Computed values

## Al2GaSc3ZnO10 in #8
HSE results
theoretical energy gap: 4.7 eV

## Hg3IrBr9 in P-3
HSE results
theoretical direct band gap: 2.74 eV
theoretical energy gap including spin-orbit interaction: 2.51 eV

## GaZn2CuTe4 in #17
r²SCAN results
K0: 52 GPa

## GaY5S4 in #87
r²SCAN results
net magnetic moment μ: 0.0 Bohr magnetons per atom